Computed values

With PBE0-D3(BJ)/SMD//B3LYP-D4, we obtain for the aqueous oxidation of the Si-Si bond of SiH3-SiH3 (a cluster model of silicon) by H2O2 with H3O⁺ (extra explicit H2O: 3, etchant: 1 M and preassociated, oxidation: single-step) (remark: this method missed its lab check; another saddle is lower in this method) a common logarithm of the transition-state theory (TST) rate per bond per second with 1 molar pre-associated etchant at 25 °C of -8.7.
With r2SCAN-D4/SMD//B3LYP-D4, we obtain for the aqueous cleavage of the Ge-H bond of GeH(SiH3)(OH)-H (a cluster model of SiGe) by OH⁻ (3 further explicit waters, etchant at 1 mol/L, associative path) (remark: this method missed its lab check; the change with temperature is unreliable; rough, as its top isn't a saddle; ωB97M-V's barriers for Ge and SiGe are far above those from measured etch rates) a per-bond log10 TST rate (rate in s⁻¹) for 1 M etchant at T = 80 °C of -1.8.
With r2SCAN-D4/SMD//B3LYP-D4, we obtain for the aqueous cleavage of the Si-O bond of Si(OH)2-O in the ring Si(OH)2O(SiH2O)4 (a cluster model of SiO2) by HF with H3PO4 (extra explicit H2O: 3, etchant: 1 mol/L, preassociated, mechanism: associative) (remark: this method missed its lab check; the change with temperature is unreliable) a common logarithm of the transition-state theory (TST) rate per bond per second with 1 molar pre-associated etchant at 80 °C of 5.7 and a common logarithm of the transition-state theory (TST) rate per bond per second with 1 molar pre-associated etchant at 160 °C of 5.0.
Calculations on the oxidation of the Al–As bond in the AlAs cluster model AlCl₂(H₂O)-AsH₂ by Br₂ in aqueous solution (with 3 extra water molecules treated explicitly, 1 mol L⁻¹ etchant, oxidation via a multistep mechanism) with ωB97M-V/C-PCM//B3LYP-D4 (remark: this method missed its lab check; the change with temperature is unreliable; rough, as its top isn't a saddle; the metal has fewer neighbors than in many solids, so may react far more easily than its film; the metal may hold too few waters; ωB97M-V's barriers on metals are below measured ones) yield a per-bond log10 TST rate (rate in s⁻¹) for 1 M etchant at T = 80 °C of 10.5.
Calculations on the aqueous reaction of H₂O₂ with GeH₂(GeH₃)-GeH₃ (a model cluster for germanium) that oxidizes the Ge–Ge bond (2 extra explicit waters, c(etchant) = 1 mol/L, oxidation in one step) with ωB97M-V/C-PCM//B3LYP-D4 (remark: this method missed its lab check; the change with temperature is unreliable; ωB97M-V's barriers for Ge and SiGe are far above those from measured etch rates) yield a per-bond log10 TST rate (rate in s⁻¹) for 1 M etchant at T = 80 °C of -13.9.
With ωB97M-V/C-PCM//B3LYP-D4, we obtain for the Sn-O bond-breaking reaction in wet etching of Sn silicate by aqueous HF (cluster model SnF₃-OSi(OH)₃) (3 extra explicit H2O, [etchant] = 1 M, incoming ligand coordinates to the metal first) (remark: this method missed its lab check; the change with temperature is unreliable; the metal has fewer neighbors than in many solids, so may react far more easily than its film; the metal may hold too few waters; ωB97M-V's barriers on metals are below measured ones; forms with a further bridge, which can be much lower, were left out) a per-bond log10 TST rate (rate in s⁻¹) for 1 M etchant at T = 80 °C of 6.0.
Calculations on silicon oxidation by aqueous H₂SO₅ in the cluster approximation (Si-Si bond of SiH₂(OH)-SiH₃) (extra explicit H2O: 3, etchant: 1 M and preassociated, oxidation: multistep) with r2SCAN-D4/SMD//B3LYP-D4 (remark: this method missed its lab check; the change with temperature is unreliable) yield a common logarithm of the transition-state theory (TST) rate per bond per second with 1 molar pre-associated etchant at 80 °C of 3.6 and a common logarithm of the transition-state theory (TST) rate per bond per second with 1 molar pre-associated etchant at 130 °C of 3.7.
Calculations on the aqueous oxidation of the Ge-H bond of Ge(SiH3)3-H (a cluster model of SiGe) by H2O2 with F⁻ (3 further explicit waters, etchant at 1 mol/L, its parts already together, one-step oxidation) with r2SCAN-D4/SMD//B3LYP-D4 (remark: this method missed its lab check; the change with temperature is unreliable; B3LYP-D4 and ωB97M-V disagree, so the saddle may be misplaced; ωB97M-V's barriers for Ge and SiGe are far above those from measured etch rates) yield a common logarithm of the transition-state theory (TST) rate per bond per second with 1 molar pre-associated etchant at 80 °C of -1.2.
With LC-ωPBE-D3(BJ)/SMD//B3LYP-D4, we obtain for low-k OSG Si-C hydrolysis (aqueous, ethylenediamine-assisted, cluster model Si(OH)₂F-CH₃) (3 additional explicit water molecules, 1 M etchant, associative mechanism) (remark: this method missed its lab check; the change with temperature is unreliable) a per-bond log10 TST rate (rate in s⁻¹) for 1 M etchant at T = 80 °C of -9.1.
With LC-ωPBE-D3(BJ)/SMD//B3LYP-D4, we obtain for H₃PO₄-induced splitting of Si(OH)₃-OSi(OH)₃ (SiO₂ model cluster) at its Si–O bond with H₃O⁺ as co-reactant under aqueous conditions (extra explicit H2O: 3, etchant: 1 mol/L, preassociated, mechanism: associative) (remark: this method missed its lab check; the change with temperature is unreliable) a common logarithm of the transition-state theory (TST) rate per bond per second with 1 molar pre-associated etchant at 80 °C of 0.7 and a common logarithm of the transition-state theory (TST) rate per bond per second with 1 molar pre-associated etchant at 160 °C of 0.5.
Calculations on the Si-N cleavage reaction in silicon nitride wet etching by aqueous H₂F₃⁻ (model cluster Si(NHSiH₃)(NH₂)₂-NHSiH₃) (3 additional explicit water molecules, 1 M etchant, associative mechanism) with LC-ωPBE-D3(BJ)/SMD//B3LYP-D4 (remark: this method missed its lab check; the change with temperature is unreliable; probably overstates the barrier, as another protonated group would leave first; ωB97M-V's Si-N barriers are far below those from measured etch rates) yield a per-bond log10 TST rate (rate in s⁻¹) for 1 M etchant at T = 80 °C of 6.5.
Calculations on aqueous Si-O scission with HF₂⁻ as the etching species (SiF₃-OSi(OH)₃ cluster for SiO₂) (4 additional explicit water molecules, 1 M etchant, associative mechanism) with LC-ωPBE-D3(BJ)/SMD//B3LYP-D4 (remark: this method missed its lab check; the change with temperature is unreliable) yield a per-bond log10 TST rate (rate in s⁻¹) for 1 M etchant at T = 80 °C of 9.1.
Calculations on aqueous Si-Ge scission with HF₂⁻ as the etching species (Si(GeH₃)(OH)F-GeH₃ cluster for SiGe) (3 additional explicit water molecules, 1 M etchant, associative mechanism) with r2SCAN-D4/SMD//B3LYP-D4 (remark: this method missed its lab check; the change with temperature is unreliable; the vibrations don't confirm a saddle; ωB97M-V's barriers for Ge and SiGe are far above those from measured etch rates) yield a per-bond log10 TST rate (rate in s⁻¹) for 1 M etchant at T = 80 °C of 6.4.
Calculations on the aqueous cleavage of the Ge-Ge bond of GeH3-GeH3 (a cluster model of germanium) by F⁻ with NH4⁺ (3 extra explicit H2O, [preassociated etchant] = 1 M, direct route, no adduct) with r2SCAN-D4/SMD//B3LYP-D4 (remark: this method missed its lab check; the change with temperature is unreliable; ωB97M-V's barriers for Ge and SiGe are far above those from measured etch rates) yield a common logarithm of the transition-state theory (TST) rate per bond per second with 1 molar pre-associated etchant at 80 °C of -9.6.
Calculations on the Si-H bond of SiH₂(SiH₃)-H, a cluster model of Si, cleaved in water by HF₂⁻ with NH₄⁺ (extra explicit H2O: 3, etchant: 1 mol/L, preassociated, mechanism: associative) with r2SCAN-D4/SMD//B3LYP-D4 (remark: this method missed its lab check; the change with temperature is unreliable) yield a common logarithm of the transition-state theory (TST) rate per bond per second with 1 molar pre-associated etchant at 80 °C of 1.2.
Calculations on Sn–O bond cleavage in Sn(OH)₃-OSn(OH)₂CH₃ (tin-oxo photoresist cluster model) by H₃PO₄ in aqueous solution (3 extra explicit H2O, [etchant] = 1 M, incoming ligand coordinates to the metal first) with PBE0-D3(BJ)/SMD//B3LYP-D4 (remark: this method missed its lab check; the change with temperature is unreliable; rough, as its top isn't a saddle; the metal has fewer neighbors than in many solids, so may react far more easily than its film; the metal may hold too few waters; ωB97M-V's barriers on metals are below measured ones; forms with a further bridge, which can be much lower, were left out) yield a per-bond log10 TST rate (rate in s⁻¹) for 1 M etchant at T = 80 °C of 7.3 and a per-bond log10 TST rate (rate in s⁻¹) for 1 M etchant at T = 160 °C of 8.3.
With ωB97M-V/C-PCM//B3LYP-D4, we obtain for H₃PO₄-mediated Si–O bond scission in the SiO₂ model cluster SiF₃-OSiH₃ in water (6 additional explicit water molecules, 1 M etchant, associative mechanism) (remark: this method missed its lab check; the change with temperature is unreliable) a per-bond log10 TST rate (rate in s⁻¹) for 1 M etchant at T = 80 °C of 2.4 and a per-bond log10 TST rate (rate in s⁻¹) for 1 M etchant at T = 160 °C of 2.3.
Calculations on aqueous Ti-O scission with OH⁻ as the etching species (Ti(OH)₂F-OTi(OH)₃ cluster for TiO₂) (microsolvated by 3 additional H2O, c(etchant) = 1 mol/L, bond hydrolysis) with ωB97M-V/C-PCM//B3LYP-D4 (remark: this method missed its lab check; the change with temperature is unreliable; the metal has fewer neighbors than in many solids, so may react far more easily than its film; the metal may hold too few waters; ωB97M-V's barriers on metals are below measured ones; forms with a further bridge, which can be much lower, were left out) yield a per-bond log10 TST rate (rate in s⁻¹) for 1 M etchant at T = 80 °C of 8.2.
With PBE0-D3(BJ)/SMD//B3LYP-D4, we obtain for aqueous W-O scission with OH⁻ as the etching species (WO₂(OH)-OWO₂OH cluster for WO₃) (microsolvated by 2 additional H2O, c(etchant) = 1 mol/L, bond hydrolysis) (remark: this method missed its lab check; the change with temperature is unreliable; rough, as its top isn't a saddle; the metal has fewer neighbors than in many solids, so may react far more easily than its film; the metal may hold too few waters; ωB97M-V's barriers on metals are below measured ones; forms with a further bridge, which can be much lower, were left out) a per-bond log10 TST rate (rate in s⁻¹) for 1 M etchant at T = 80 °C of 8.6.
With r2SCAN-D4/SMD//B3LYP-D4, we obtain for the Ge–H bond of the SiGe model cluster GeH₂(SiH₃)–H oxidized by aqueous CH3C(O)OOH in the presence of HF (extra explicit H2O: 3, etchant: 1 M and preassociated, oxidation: single-step) (remark: this method missed its lab check; the change with temperature is unreliable; B3LYP-D4 and ωB97M-V disagree, so the saddle may be misplaced; ωB97M-V's barriers for Ge and SiGe are far above those from measured etch rates) a common logarithm of the transition-state theory (TST) rate per bond per second with 1 molar pre-associated etchant at 80 °C of 1.6.
With LC-ωPBE-D3(BJ)/SMD//B3LYP-D4, we obtain for the aqueous cleavage of the Ti-N bond of Ti(OH)3-NHTi(OH)3 (a cluster model of the oxidised surface of a nitride of Ti) by HF2⁻ (3 further explicit waters, etchant at 1 mol/L, a path on which the metal first binds the new group) (remark: this method missed its lab check; the change with temperature is unreliable; the metal has fewer neighbors than in many solids, so may react far more easily than its film; the metal may hold too few waters; ωB97M-V's barriers on metals are below measured ones; forms with a further bridge, which can be much lower, were left out) a per-bond log10 TST rate (rate in s⁻¹) for 1 M etchant at T = 80 °C of 9.5.
Calculations on the aqueous oxidation of the Si-H bond of Si(SiH3)3-H (a cluster model of silicon) by H2O2 (6 further explicit waters, etchant at 1 mol/L, one-step oxidation) with PBE0-D3(BJ)/SMD//B3LYP-D4 (remark: this method missed its lab check; the change with temperature is unreliable) yield a per-bond log10 TST rate (rate in s⁻¹) for 1 M etchant at T = 80 °C of -8.1.
Calculations on H₃PO₄-mediated Zr–O bond scission in the ZrO₂ model cluster Zr(OH)₃-OZr(OH)₃ in water (2 extra explicit H2O, [etchant] = 1 M, incoming ligand coordinates to the metal first) with LC-ωPBE-D3(BJ)/SMD//B3LYP-D4 (remark: this method missed its lab check; the change with temperature is unreliable; another path, with a much lower barrier, may be taken instead; the metal has fewer neighbors than in many solids, so may react far more easily than its film; the metal may hold too few waters; ωB97M-V's barriers on metals are below measured ones; forms with a further bridge, which can be much lower, were left out) yield a per-bond log10 TST rate (rate in s⁻¹) for 1 M etchant at T = 80 °C of 5.6 and a per-bond log10 TST rate (rate in s⁻¹) for 1 M etchant at T = 160 °C of 7.0.
With ωB97M-V/C-PCM//B3LYP-D4, we obtain for the aqueous cleavage of the Ge-Ge bond of GeH(GeH3)(OH)-GeH3 (a cluster model of germanium) by water (helped by NH3) (3 further explicit waters, etchant at 1 mol/L, associative path) (remark: this method missed its lab check; the change with temperature is unreliable; ωB97M-V's barriers for Ge and SiGe are far above those from measured etch rates) a per-bond log10 TST rate (rate in s⁻¹) for 1 M etchant at T = 80 °C of -5.9.
Calculations on the aqueous cleavage of the Si-O bond of Si(C(CH3)3)(CH3)2-OSiH3 (a cluster model of a silylated oxide or low-k film) by OH⁻ (3 additional explicit water molecules, 1 M etchant, associative mechanism) with r2SCAN-D4/SMD//B3LYP-D4 (remark: this method missed its lab check; the change with temperature is unreliable) yield a per-bond log10 TST rate (rate in s⁻¹) for 1 M etchant at T = 80 °C of -2.2.
Calculations on the aqueous cleavage of the Si-H bond of SiH-H on an edge of a ten-atom cage cut from silicon and capped with H, as on a (100) face (a cluster model of silicon) by HF2⁻ with NH4⁺ (3 further explicit waters, etchant at 1 mol/L, its parts already together, associative path) with PBE0-D3(BJ)/SMD//B3LYP-D4 (remark: this method missed its lab check; the change with temperature is unreliable) yield a common logarithm of the transition-state theory (TST) rate per bond per second with 1 molar pre-associated etchant at 80 °C of -1.2.
Calculations on solution-phase oxidation of the Ge-Ge linkage of Ge(SiH₃)₂(OH)-GeH₃ (a molecular cluster representing SiGe) by CH3C(O)OOH in water (3 extra explicit waters, c(etchant) = 1 mol/L, oxidation in one step) with PBE0-D3(BJ)/SMD//B3LYP-D4 (remark: this method missed its lab check; ωB97M-V's barriers for Ge and SiGe are far above those from measured etch rates) yield a per-bond log10 TST rate (rate in s⁻¹) for 1 M etchant at T = 25 °C of -6.7.
Calculations on H₃PO₄-mediated Ge–Si bond hydrolysis in GeH(SiH₃)(OH)–SiH₃ (SiGe cluster model) in water (explicit solvation by 3 extra waters, 1 molar etchant, direct channel, not via an adduct) with ωB97M-V/C-PCM//B3LYP-D4 (remark: this method missed its lab check; the change with temperature is unreliable; ωB97M-V's barriers for Ge and SiGe are far above those from measured etch rates) yield a per-bond log10 TST rate (rate in s⁻¹) for 1 M etchant at T = 80 °C of -14.8 and a per-bond log10 TST rate (rate in s⁻¹) for 1 M etchant at T = 160 °C of -11.5.
Calculations on Si(OH)₃-Si(OH)₃ + F⁻ in water, Si-Si bond cleavage (cluster model of silicon) (3 additional explicit water molecules, 1 M etchant, associative mechanism) with PBE0-D3(BJ)/SMD//B3LYP-D4 (remark: this method missed its lab check; the change with temperature is unreliable) yield a per-bond log10 TST rate (rate in s⁻¹) for 1 M etchant at T = 80 °C of 0.4.
Calculations on the aqueous oxidation of the Si(OH)-Si back bond at a corner site of an H-capped Si10 cluster modelling silicon (111), by H₂O₂ with HF (extra explicit H2O: 3, etchant: 1 M and preassociated, oxidation: multistep) with r2SCAN-D4/SMD//B3LYP-D4 (remark: this method missed its lab check; the change with temperature is unreliable) yield a common logarithm of the transition-state theory (TST) rate per bond per second with 1 molar pre-associated etchant at 80 °C of -1.0.
Calculations on the aqueous cleavage of the Si-N bond of SiF3-NHSiH3 (a cluster model of silicon nitride) by H2SO4 (3 further explicit waters, etchant at 1 mol/L, its parts already together, associative path) with ωB97M-V/C-PCM//B3LYP-D4 (remark: this method missed its lab check; the change with temperature is unreliable; counts from a minimum that may not be reached; rough, as its top isn't a saddle; ωB97M-V's Si-N barriers are far below those from measured etch rates) yield a common logarithm of the transition-state theory (TST) rate per bond per second with 1 molar pre-associated etchant at 80 °C of 4.7.
Calculations on the aqueous cleavage of the In-N bond of InF2(H2O)-NHIn(OH)2(H2O) (a cluster model of InN) by acid hydrolysis with H3O⁺ (3 further explicit waters, etchant at 1 mol/L, hydrolysis) with r2SCAN-D4/SMD//B3LYP-D4 (remark: this method missed its lab check; the change with temperature is unreliable; the metal has fewer neighbors than in many solids, so may react far more easily than its film; the metal may hold too few waters; ωB97M-V's barriers on metals are below measured ones; forms with a further bridge, which can be much lower, were left out) yield a per-bond log10 TST rate (rate in s⁻¹) for 1 M etchant at T = 80 °C of 2.2 and a per-bond log10 TST rate (rate in s⁻¹) for 1 M etchant at T = 160 °C of 4.3.